Calculated properties

compound  case  method  remark  Ta 4f binding energy shift with respect to the same atom without the defect [eV]  initial-state contribution to the Ta 4f core-level shift relative to the same atom without the defect [eV]  core-hole screening contribution to the Ta 4f shift with respect to the same atom in the absence of the defect [eV]
monoclinic HfO₂(001) film with TaN(001) top and bottom electrodes  Ta atom (bonded to 5 N at 2.06 to 2.38 Å; 2.1 Å from the defect's centre; in the electrode's outer plane) at an O vacancy (1.9 Å into the monoclinic HfO2(001) from the electrode's outer plane) in a stack  PBEsol ΔSCF on r2SCAN geometries  atoms' shifts narrowly missed their lab check; one small model of the interface; the stack has a lower, rebuilt form; atoms move off their sites  -0.33  -0.36  0.03